With HSE06 ΔSCF on r²SCAN geometries, we obtain for a Ga atom (neighbours O at 1.83, 1.83, 1.83 and 1.93 Å; nearest metal Ga at 2.90 Å; 2.41 Å from the defect) at interstitial H (charge +1; as a hydroxyl; nearest metals Ga at 2.4 Å, Zn at 2.5 Å, Ga at 2.7 Å, Zn at 2.8 Å and In at 2.9 Å) in amorphous phase of In-Ga-Zn-O with 1:1:2 cation stoichiometry (remark: not checked against measurements; a learned potential made the glass; without the cell's charged background, about 0.2 eV higher per unit of positive charge) a ΔE_B(Ga 2p) with respect to the pristine-film Ga average of 0.55 eV. Calculations on a Ga atom (neighbours O at 1.86, 1.89, 1.91, 1.91 and 2.28 Å; nearest metal Zn at 2.99 Å; 2.0 Å from the defect) at an O vacancy (charge +2; the missing O was bonded to 2 Ga and 1 Zn; nearest metals Zn at 1.8 Å, Ga at 2.0 Å, Ga at 2.4 Å, Ga at 3.0 Å and Zn at 3.2 Å) in amorphous Ga-Zn oxide (Ga:Zn = 1:1) with HSE06 ΔSCF on r²SCAN geometries (remark: not checked against measurements; a learned potential made the glass; without the cell's charged background, about 0.2 eV higher per unit of positive charge) yield a ΔE_B(Ga 2p) with respect to the pristine-film Ga average of 0.47 eV. Calculations on a Ga atom (bonded to 3 O at 1.79 to 1.83 Å and 1 F at 1.93 Å; bonded to the added F; 0.6 Å into the amorphous InGaZnO4 from the interface) at an O vacancy with added 2 F (charge 0; 2.4 Å into the amorphous Al2O3 from the interface) in a stack of amorphous Al2O3 on amorphous InGaZnO4 with PBEsol ΔSCF on HSE06 geometries (remark: atoms' shifts narrowly missed their lab check; one small model of the interface) yield a Ga 2p core-electron binding energy shift (ΔCEBE), zeroed at the interior average of the amorphous InGaZnO₄ film without the defect of 0.32 eV, a Ga 2p core-level shift in the initial-state approximation, relative to the average for atoms inside the amorphous InGaZnO₄ in the absence of the defect of 0.09 eV and a final-state contribution to the Ga 2p core-level shift relative to the mean line inside defect-free amorphous InGaZnO₄ of 0.23 eV. With HSE06 ΔSCF, we obtain for a Ga atom (bonded to 2 N at 1.91 to 1.94 Å and 1 Ga at 2.47 Å; 2.5 Å from the defect's centre; 1.4 Å into the GaN from the interface at the Ga face (0001) of GaN) at an N vacancy with added F (charge 0; 0.2 Å into the GaN from the interface at the Ga face (0001) of GaN) in a stack of SiO2 on the polar faces of GaN (remark: atoms' shifts narrowly missed their lab check; one small model of the interface) a Ga 2p core-level shift relative to the mean binding energy inside defect-free GaN of 0.25 eV. Calculations on a Ga atom (with a share of the trapped electrons; neighbours O at 1.87, 1.88 and 1.92 Å; nearest metal Zn at 2.39 Å; 3.56 Å from the defect) at an O vacancy holding one H (charge -1; as H on metal; the missing O was bonded to 1 In and 3 Zn; nearest metals Zn at 2.0 Å, Zn at 2.2 Å, In at 2.2 Å, Zn at 2.4 Å and Zn at 3.2 Å) in amorphous In-Ga-Zn oxide (In:Ga:Zn = 2:1:3) with r²SCAN ΔSCF (remark: not checked against measurements; a learned potential made the glass; it may ionize in a larger cell; metals trap two of the electrons, and in HSE06 such forms are almost never as stable as charge +1; without the cell's charged background, about 0.2 eV higher per unit of positive charge) yield a ΔE_B(Ga 2p) with respect to the pristine-film Ga average of -0.65 eV. With PBEsol ΔSCF on HSE06 geometries, we obtain for a Ga atom (bonded to 2 O at 1.83 to 1.92 Å and 2 As at 2.46 to 2.53 Å; bonded to the added O; 0.6 Å into the In0.5Ga0.5As from the interface) at a Ga dangling bond (backed by two As and one O) with added OH (charge 0; 0.2 Å into the amorphous Al2O3 from the interface) in a stack of Al₂O₃ on the cation-terminated (001) face of In₀.₅Ga₀.₅As (remark: atoms' shifts narrowly missed their lab check; one small model of the interface; the alloy is an ordered stand-in) a ΔE_B(Ga 2p) relative to the same atom in the defect-free system of 0.02 eV, a Ga 2p binding-energy shift excluding final-state screening, vs. the same atom with no defect of -0.19 eV and a final-state relaxation contribution to the Ga 2p BE shift vs. the same atom with no defect of 0.21 eV. With HSE06 ΔSCF on r²SCAN geometries, we obtain for the nearest metal to an H on metal at an O vacancy holding one H (charge +1) in amorphous Ga₂O₃ (remark: not checked against measurements; a learned potential made the glass; without the cell's charged background, about 0.2 eV higher per unit of positive charge; some sites include a lasting rearrangement of the glass) a ΔE_B(Ga 2p) relative to the Ga average in the defect-free film (mean of 24 sites where the atom is Ga) of 0.15 eV, a Ga 2p binding energy minus its mean value in the defect-free film (minimum over 24 Ga sites) of -0.38 eV, a maximum ΔE_B(Ga 2p) over 24 Ga-occupied sites, referenced to the mean for Ga in the defect-free film of 0.63 eV, an average Ga 2p binding energy of the 14 sites bonded to 3 O and 1 H minus the average for Ga in the defect-free film of 0.11 eV and an average Ga 2p binding energy of the 10 sites bonded to 4 O and 1 H minus the average for Ga in the defect-free film of 0.21 eV. Calculations on a Ga atom (with a share of the trapped electrons; neighbours O at 1.79, 1.97 and 1.99 Å; nearest metal Ga at 2.44 Å; 1.23 Å from the defect) at an O vacancy (charge 0; the missing O was bonded to 2 Ga and 1 Zn; nearest metals Ga at 1.2 Å, Ga at 1.5 Å, Zn at 2.7 Å, Ga at 3.5 Å and Zn at 3.6 Å) in amorphous Ga-Zn-O with Ga:Zn = 2:1 with r²SCAN ΔSCF (remark: not checked against measurements; a learned potential made the glass; includes a lasting rearrangement of the glass) yield a ΔE_B(Ga 2p) with respect to the pristine-film Ga average of -0.28 eV. Calculations on a Ga atom (with a share of the trapped electrons; neighbours O at 1.93, 1.96 and 2.00 Å; nearest metal Ga at 2.62 Å; 1.3 Å from the defect) at an O vacancy (charge 0; the missing O was bonded to 1 In and 2 Ga; nearest metals Ga at 1.3 Å, Ga at 1.4 Å, In at 2.6 Å, Ga at 3.3 Å and In at 3.7 Å) in amorphous In-Ga-O with In:Ga = 1:5 with r²SCAN ΔSCF (remark: not checked against measurements; a learned potential made the glass) yield a ΔE_B(Ga 2p) with respect to the pristine-film Ga average of -0.25 eV. Calculations on a metal with a share of the trapped electrons at interstitial H (charge -1; with two electrons trapped on metals) in amorphous In-Ga-Zn oxide (In:Ga:Zn = 3:2:1) with LAK ΔSCF on r²SCAN geometries (remark: not checked against measurements; a learned potential made the glass; without the cell's charged background, about 0.2 eV higher per unit of positive charge; most sites may ionize in a larger cell; some sites aren't minima in HSE06; some sites include a lasting rearrangement of the glass; most sites are probably less stable than at charge +1) yield a ΔE_B(Ga 2p) relative to the Ga average in the defect-free film (mean of 5 sites where the atom is Ga) of -0.82 eV, a Ga 2p binding energy minus its mean value in the defect-free film (minimum over 5 Ga sites) of -1.41 eV and a maximum ΔE_B(Ga 2p) over 5 Ga-occupied sites, referenced to the mean for Ga in the defect-free film of -0.43 eV. Calculations on the nearest metal to an H on metal at interstitial H (charge -1) in amorphous InGaZnO4 of low density (5.53 g/cm³) with r²SCAN ΔSCF (remark: not checked against measurements; a learned potential made the glass; without the cell's charged background, about 0.2 eV higher per unit of positive charge; most sites include a lasting rearrangement of the glass; most sites probably have a lower form) yield a ΔE_B(Ga 2p) relative to the Ga average in the defect-free film (mean of 8 sites where the atom is Ga) of -0.15 eV, a Ga 2p binding energy minus its mean value in the defect-free film (minimum over 8 Ga sites) of -0.43 eV, a maximum ΔE_B(Ga 2p) over 8 Ga-occupied sites, referenced to the mean for Ga in the defect-free film of 0.19 eV and an average Ga 2p binding energy of the 4 sites bonded to 3 O and 1 H minus the average for Ga in the defect-free film of -0.07 eV. Calculations on a Ga atom (bonded to 3 As at 2.46 to 2.51 Å and 1 Ga at 2.49 Å; bonded to the added Ga; 6.5 Å into the Al0.25Ga0.75As from the interface) at Ga on As's site (charge -1; spin moment 1 μB; 4.9 Å into the Al0.25Ga0.75As from the interface) in a stack of coherent epitaxial film of Al₀.₂₅Ga₀.₇₅As on the (001) surface of GaAs with r²SCAN ΔSCF on HSE06 geometries (remark: atoms' shifts narrowly missed their lab check; one small model of the interface; the alloy is an ordered stand-in; the mean of any spin-split line; not converged with the cell's size; includes this model's interface dipole) yield a Ga 2p core-level shift relative to the mean binding energy inside defect-free GaAs of -0.78 eV. Calculations on the Li–S complex (Li_Ga–S_N) in hexagonal GaN (charge -1, atom: Ga with 3 N at 1.92 to 1.93 Å and 1 S at 2.22 Å, 2.2 Å from the defect) with PBEsol ΔSCF on r²SCAN geometries (remark: such values missed their lab check, which had only other elements) yield a Ga 2p core-level shift relative to the perfect crystal of -0.08 eV. With r²SCAN ΔSCF, we obtain for a Ga atom (neighbours O at 1.86, 1.90, 1.91 and 1.99 Å; H at 1.63 Å; nearest metal Ga at 3.00 Å; 1.63 Å from the defect) at an O vacancy with one H 2.9 Å away (charge -1; as H on metal; the missing O was bonded to 2 In and 2 Ga; the metals nearest to the vacant site are Zn at 0.9 Å, In at 2.2 Å, In at 2.4 Å, Ga at 2.6 Å and Zn at 3.4 Å) in amorphous phase of In-Ga-Zn-O with 2:3:1 cation stoichiometry (remark: not checked against measurements; a learned potential made the glass; metals trap two of the electrons, and in HSE06 such forms are almost never as stable as charge +1; without the cell's charged background, about 0.2 eV higher per unit of positive charge) a ΔE_B(Ga 2p) with respect to the pristine-film Ga average of -0.33 eV. With r²SCAN ΔSCF, we obtain for a Ga atom (neighbours O at 1.83, 1.83 and 1.85 Å; H at 1.61 Å; nearest metal Zn at 2.89 Å; 1.61 Å from the defect) at an O vacancy holding two H (charge +2; as one H on metal and a hydroxyl; the missing O was bonded to 1 Ga and 3 Zn; nearest metals Ga at 1.8 Å, Zn at 1.9 Å, Zn at 2.5 Å, Ga at 3.2 Å and Zn at 3.2 Å) in amorphous Ga-Zn-O with Ga:Zn = 1:5 (remark: not checked against measurements; a learned potential made the glass; without the cell's charged background, about 0.2 eV higher per unit of positive charge) a ΔE_B(Ga 2p) with respect to the pristine-film Ga average of 0.40 eV. With LAK ΔSCF on r²SCAN geometries, we obtain for a Ga atom (with a share of the trapped electrons; neighbours O at 1.86, 1.90 and 1.95 Å; nearest metal Ga at 2.46 Å; 1.48 Å from the defect) at an O vacancy with one H 2.1 Å away (charge -1; as H on metal; the missing O was bonded to 3 Ga; the metals nearest to the vacant site are Ga at 1.5 Å, Ga at 1.7 Å, Ga at 2.5 Å, Ga at 3.5 Å and Zn at 3.5 Å) in amorphous Ga-Zn oxide (Ga:Zn = 5:1) (remark: not checked against measurements; a learned potential made the glass; metals trap two of the electrons; without the cell's charged background, about 0.2 eV higher per unit of positive charge) a ΔE_B(Ga 2p) with respect to the pristine-film Ga average of -0.61 eV.